Computed values

anticotunnite lithium oxide(001) slab, 5.8 Å thick film by DFT-r2SCAN → calculated smallest direct gap 2.807 eV
Y2AgNi3Ge4 (C222), Hf substituting for Y, 1 in 6 by DFT-PBEsol → D(E) averaged from about 0.4 eV below to about 0.4 eV above E<sub>F</sub> 0.455 states/eV per atom
HfAg<sub>3</sub>S<sub>4</sub> (No. 215), Sc substitutional on Hf, 1 of 4 replaced by DFT-r2SCAN → D(E) averaged from about 0.4 eV below to about 0.4 eV above E<sub>F</sub> 0.734 states/eV per atom
Fe2Pd8Pt (C2/m) by PBEsol+DMFT → calculated band-gap energy 0.00 eV
Mg<sub>5</sub>P<sub>8</sub> (No. 12), Sc substitutional on Mg (site 3 of 3), 1 of 10 replaced by DFT (LDA) (remark: doubtful: it includes the strain energy of another functional's geometry) → substitution energy -1.29 eV
SrSnS<sub>3</sub> (No. 148) by MACE-MPA-0+D3(BJ) (machine-learned potential) → volume per atom 25.4 Å³ per atom
zinc molybdate (No. 13), vanadium substitutional on Zn, 1 of 4 replaced by r²SCAN+D3(BJ) → substitution energy -1.84 eV
Pb<sub>4</sub>SSe<sub>3</sub> (No. 44), neutral vacancy on the Se sublattice (site 1 of 2), 32-atom supercell, referenced to the pure elements by DFT-PBEsol → E<sub>form</sub> 2.18 eV
Y<sub>3</sub>RuAl<sub>3</sub>Sn<sub>2</sub>(10-10) slab (No. 189), 6.2 Å thick film by r²SCAN+SOC → calculated band-gap energy 0.00 eV
ScAlN2 (Pmc21) by AM05 (remark: doubtful: it includes the strain energy of another functional's geometry) → ΔH<sub>f</sub> -1.48 eV atom⁻¹
RhPdGa (I4mm) by DFT-HSE06 → D(E) averaged from about 0.4 eV below to about 0.4 eV above E<sub>F</sub> 0.413 states/eV per atom
Cu<sub>2</sub>CdSiS<sub>4</sub> (No. 31) by DD-RSH-CAM → calculated widest band gap in the vicinity of the Fermi level 2.990 eV, calculated E<sub>gap</sub> (HOMO-LUMO) 2.990 eV [expt.: band gap 2.45 eV (wurtz-stannite, 300 K, indirect)]